Simulation summary

a-Ru₆₀Al₁₅O₂₅, melt-quenched; PBEsol (remark: its elements have begun to separate, so it may depend on the cell's size; a learned potential made the glass); shortest distance from Al to the nearest Al 2.58 Å; shortest distance from Al to the nearest O 1.72 Å; shortest distance from Al to the nearest Ru 2.45 Å; shortest distance from O to the nearest O 2.38 Å; shortest distance from O to the nearest Ru 1.93 Å; shortest distance from Ru to the nearest Ru 2.32 Å
a-Ru₆₀Al₁₅N₂₅, melt-quenched; PBEsol (remark: its elements have begun to separate, so it may depend on the cell's size; a learned potential made the glass); shortest distance from Al to the nearest Al 2.55 Å; shortest distance from Al to the nearest N 1.79 Å; shortest distance from Al to the nearest Ru 2.37 Å; shortest distance from N to the nearest N 2.43 Å; shortest distance from N to the nearest Ru 1.83 Å; shortest distance from Ru to the nearest Ru 2.37 Å